First-principles data

At the r²SCAN+SOC level, B<sub>Si</sub> in CdCu<sub>2</sub>SiSe<sub>4</sub> in Pmn2<sub>1</sub>, #31 (1 out of 4) (remark: doubtful: it includes the strain energy of another functional's geometry) shows an energy of substitution of 1.21 eV. According to DFT (r2SCAN), Pd<sub>9</sub>Mg<sub>2</sub>Ca in P4/mmm, #123 has a lattice parameter a of 4.005 angstrom and a c-axis lattice parameter of 11.88 angstrom. According to DFT (r2SCAN), a (100)-oriented surface of PdSc<sub>3</sub>O in I4/mcm, #140 (thickness t = 6.0 Å) has a WF of 2.78 eV. At the MACE-MPA-0 (machine-learned potential) level, Lu<sub>Zr</sub> in ZrScF<sub>6</sub> in Fm-3m, #225 (1 out of 4) shows an energy of substitution of -4.23 eV. At the DFT (r2SCAN) level, neutral F<sub>i</sub> in RuFrF<sub>6</sub> in R-3m, #166 (24-atom supercell) shows a total magnetic moment per cell of 10 μ_B and a maximum local spin moment of 1.840 μ_B. At the B3PW91 level, Zn<sub>3</sub>Cd<sub>2</sub>Be<sub>2</sub>S<sub>7</sub> in Cm, #8 shows a theoretical largest energy gap near the Fermi level of 3.519 eV and a theoretical E<sub>gap</sub> (HOMO-LUMO) of 3.519 eV. At the DFT (r2SCAN) level, Au<sub>3</sub>AgLa<sub>6</sub> in Amm2, #38 shows a density ρ of 8.781 g cm⁻³, a mean nearest-neighbour distance of 3.213 angstrom, a lattice parameter a of 5.383 angstrom, a lattice parameter b of 5.394 angstrom, a c-axis lattice parameter of 19.96 angstrom and an average distance d<sub>avg</sub> from Au to the 8 nearest atoms of 3.260 angstrom. At the DFT (r2SCAN) level, neutral V<sub>Sr</sub> (next to 6 Pd and 2 Si) in Pd<sub>3</sub>Sr<sub>3</sub>Si in P-1, #2 (28 atoms per supercell, pure elements as reference) shows a formation energy E<sub>f</sub> of 2.30 eV. According to DFT (r2SCAN), Fe3O4 in I41/amd has a density of electronic states g(E) within roughly 0.4 eV on either side of the Fermi level of 0.477 states/eV per atom, a spin polarization P close to the Fermi level of -99.90 % and a maximum local spin moment of 3.962 μ_B. When Fe3O4 (Fd-3m) is measured, the ordered moment is 3.82 μB (single crystal, for Fe, 298 K, A (tetrahedral) site, 1.2% Ti, room temperature uncertain). According to DFT (PBEsol), Ni<sub>5</sub>Ir in C2/m, #12 has a density of electronic states g(E) within roughly 0.4 eV on either side of the Fermi level of 1.614 states/eV per atom, a spin polarization P close to the Fermi level of -25.71 % and a maximum local spin moment of 0.568 μ_B. At the HISS level, O<sub>C</sub> (site 1 of 2) in V<sub>2</sub>Ti<sub>5</sub>C<sub>3</sub> in R-3m, #166 (1 out of 12) (remark: doubtful: the cells may differ in a second way, such as a distortion that only some of them made, so their differences needn't come from the stated change) shows a density of electronic states g(E) within roughly 0.4 eV on either side of the Fermi level of 0.454 states/eV per atom. At the hybrid DFT (HSE06) level, a (010)-oriented surface of ZnSnCdO<sub>3</sub> in P2<sub>1</sub>/m, #11 (thickness t = 8.8 Å) shows a mean nearest-neighbour distance of 2.026 angstrom, a film thickness (nucleus to nucleus) of 6.435 angstrom and a min. internuclear distance of 1.885 angstrom. According to MN15-L, fcc gold has a density of electronic states g(E) within roughly 0.4 eV on either side of the Fermi level of 0.269 states/eV per atom. At the r²SCAN+rVV10 level, Cr substituting for V (14-fold site) in V8W in I4/mmm (1 in 24) shows a density of electronic states g(E) within roughly 0.4 eV on either side of the Fermi level of 1.357 states/eV per atom. At the PET-OMat-S (machine-learned potential) level, TlPrTe<sub>2</sub> in R-3m, #166 shows a cell volume per atom of 37.6 Å³/atom. According to hybrid DFT (HSE06), a (11-20)-oriented surface of NbZrHf<sub>2</sub>N<sub>4</sub> in R-3m, #166 (thickness t = 7.9 Å) has a WF of 3.35 eV. According to DFT (r2SCAN), a (101)-oriented surface of AgFeZr<sub>4</sub> in P4/mcc, #124 (thickness t = 8.4 Å) has a WF of 3.48 eV. At the PET-MAD-S 1.6+D3(BJ) (machine-learned potential) level, Bi<sub>Zn</sub> in ZnMg<sub>2</sub>O<sub>3</sub> in P4/mmm, #123 (1 out of 8) shows an energy of substitution of 4.88 eV. According to DFT (LDA), Si substituting for Ge in CoAlGe in P4/nmm (1 in 8) has a density of electronic states g(E) within roughly 0.4 eV on either side of the Fermi level of 0.581 states/eV per atom, a total magnetic moment per cell of 0.015 μ_B, a maximum local spin moment of 0.002 μ_B and a spin polarization P close to the Fermi level of 8.62 %. According to DFT (r2SCAN), neutral Hf<sub>Sc</sub> in HfScN<sub>2</sub> in R-3m, #166 (28 atoms per supercell, pure elements as reference) (remark: doubtful) has a formation energy E<sub>f</sub> of 0.77 eV. According to hybrid DFT (HSE06), NiFr<sub>2</sub>Cl<sub>6</sub> in Fm-3m, #225 has a cell volume per atom of 32.8 Å³/atom. At the MS-PBEl level, MoCoCaSrO<sub>6</sub> in I-4, #82 (remark: doubtful: it includes the strain energy of another functional's geometry) shows an alloy formation enthalpy from the I4/m parent compounds Sr<sub>2</sub>CoMoO<sub>6</sub> and Ca<sub>2</sub>CoMoO<sub>6</sub> of 6.524 meV atom⁻¹. At the DFT (r2SCAN) level, Cu<sub>Co</sub> in In<sub>5</sub>Co in I4/mcm, #140 (1 out of 4) shows a lattice parameter a of 6.971 angstrom, a c-axis lattice parameter of 10.89 angstrom, an average of the 10 shortest interatomic distances from the doping site of 2.905 angstrom and a relative change in volume per atom of 0.860 %. According to OFR2, Au<sub>2</sub>Pt<sub>3</sub> in P-3m1, #164 has a density of electronic states g(E) within roughly 0.4 eV on either side of the Fermi level of 0.953 states/eV per atom. At the SG4 level, Hf3Cu4Si4 in C2/m shows a density of electronic states g(E) within roughly 0.4 eV on either side of the Fermi level of 0.393 states/eV per atom. At the r²SCAN+D3(BJ)-ATM+SOC level, BiCa<sub>2</sub>F in P4/nmm, #129 shows an E<sub>f</sub> of -2.21 eV/atom. At the hybrid DFT (HSE06) level, SnNbTi<sub>2</sub> in Cmcm, #63 (remark: doubtful: it includes the strain energy of another functional's geometry) shows an E<sub>f</sub> of -0.37 eV/atom. At the PET-MAD-S 1.6 (machine-learned potential) level, Y<sub>Zr</sub> (site 2 of 3) in TiZr<sub>3</sub>Sb<sub>2</sub>As<sub>2</sub> in P3m1, #156 (1 out of 12) shows an energy of substitution of -0.67 eV. At the r²SCAN+D3(BJ)-ATM level, MgIn2GeO6 in R3 shows a theoretical largest energy gap near the Fermi level of 2.813 eV and a theoretical E<sub>gap</sub> (HOMO-LUMO) of 2.813 eV. At the DFT (r2SCAN) level, the (110) surface of V2Cr2GaSe8 in Imm2 (5.0 Å film) shows an ionization energy of 5.40 eV. At the r²SCAN+SOC level, In<sub>5</sub>PtCa in P4/mmm, #123 shows a density of electronic states g(E) within roughly 0.4 eV on either side of the Fermi level of 0.320 states/eV per atom. According to DFT (LDA), In<sub>Ga</sub> (site 1 of 2) in AlGa<sub>2</sub>As<sub>3</sub> in C222<sub>1</sub>, #20 (1 out of 8) has a theoretical largest energy gap near the Fermi level of 0.665 eV and a theoretical E<sub>gap</sub> (HOMO-LUMO) of 0.665 eV.